Computed values

Formula, Symmetry, System, Theory, Remark, Result
eta-Sn4Au, Ccce, -, WC, doubtful, mean density of states in a window of roughly ±0.2 eV centred on E_F 0.481 states/eV per atom
monoclinic MoW3TeSe7, Pm, +3% biaxial strain in the (001) plane, PBE+D3(BJ), -, maximum distance from Se to its first-shell neighbors 2.731 angstrom; out-of-plane strain normal to (001) -3.620 %
MoReSn2S8, Pmm2, +0.5% uniaxial strain along [001], LDA, -, computed E_g 0.00 eV
In2Ga2SSe3, -, sheet, PBE, -, heat of formation -0.56 eV atom⁻¹
TaNbCo6, P4/mmm, -, MACE-MPA-0 (machine-learned potential), -, lowest zone-centre optic mode frequency (negative when imaginary) 121.1 cm-1
hexagonal ordered W0.5Mo0.5Co3, P-6m2, -, PBE, -, heat of formation -0.08 eV atom⁻¹
B4N3As, Imm2, on the lattice of B4N3P, LDA, -, computed smallest valence-to-conduction band gap at the same k-point 0.453 eV
WPtS4, P2/m, -, LDA, -, cell volume per atom 17.5 A^3/atom
trigonal YScN2, P3m1, -, revPBE, -, hole effective mass (harmonic mean over directions) 0.489 mₑ
La2BiAlO6, P4/mmm, -, LDA+U, doubtful, mean density of states in a window of roughly ±0.2 eV centred on E_F 0.340 states/eV per atom
tetragonal In4NP2Sb, P-4m2, -, r²SCAN, -, cell volume per atom 24.7 A^3/atom
cubic perovskite TiCaO3, -, -, PBEsol, -, conduction-band effective mass 0.53 mₑ
GaAlAs2, Cm, +0.75% uniaxial strain along [100], HSE06@PBE, -, computed smallest valence-to-conduction band gap at the same k-point 1.783 eV
trigonal MoWS2Se2, P3m1, "+2.4% biaxial strain in the (0001) plane, other dimensions held", rev-vdW-DF2, -, energy difference ΔE with respect to the unstrained lattice 16.64 meV/atom; mean in-plane stress σ_∥ (positive = tensile) 5.458 GPa
hexagonal BiSnCu2, P-6m2, -, revPBE, doubtful, average band velocity magnitude at E_F 8.475 10⁵ m/s
CaF2-type NiSi2, -, -, PBEsol, -, mean density of states in a window of roughly ±0.2 eV centred on E_F 0.298 states/eV per atom; average band velocity magnitude at E_F 6.649 10⁵ m/s; polycrystalline shear modulus in the Voigt-Reuss-Hill approximation 52.17 GPa; Hill Young's modulus E_H 141.0 GPa; elastic constant C11 198.0 GPa; elastic constant C12 138.1 GPa